Computed values

## tetragonal LuFe2Si2 (No. 139), (100) slab, film thickness 7.7 Å
HSE06 results
magnetization M: 0.99 Bohr magnetons per atom

## Fe4Al3, (001) film, approximately 10 Å thick, {100} in cubic notation
HSE06 results
magnetization M: 1.42 Bohr magnetons per atom

## tetragonal NdBiSbO4I (No. 139)
PBEsol+SOC results
magnetization M: 0.36 Bohr magnetons per atom

## BaNbRhO6 (P312), (11-20) surface, 7.9 Å film
HISS results
magnetization M: 0.07 Bohr magnetons per atom

## MgMn5Se6 (P-62m)
LDA results
magnetization M: 2.01 Bohr magnetons per atom

## Ru2IrCo (P-6m2)
PBEsol results
magnetization M: 0.24 Bohr magnetons per atom

## monoclinic CsVS2 (No. 15)
HSE06 results
magnetization M: 0.00 Bohr magnetons per atom

## tetragonal Fe2Pt3Ni (No. 123), (101) slab, film thickness 10.4 Å
HISS results
remark: doubtful: the run may have ended in a false, metastable or unconverged electronic or spin state
magnetization M: 1.49 Bohr magnetons per atom

## rhombohedral Ti6WO12 (No. 148), (11-20) slab, film thickness 9.0 Å
r2SCAN results
magnetization M: 0.21 Bohr magnetons per atom

## γ-MnO2 (C2/m), (001) surface, 19.6 Å film
HISS results
remark: not the ground state
magnetization M: 1.00 Bohr magnetons per atom

## cubic Rb2MnHgCl6 (No. 225)
LDA results
remark: not the ground state
magnetization M: 0.50 Bohr magnetons per atom

## tetragonal Fe2Ir2Mn2AlGa (No. 115)
OFR2 results
magnetization M: 1.53 Bohr magnetons per atom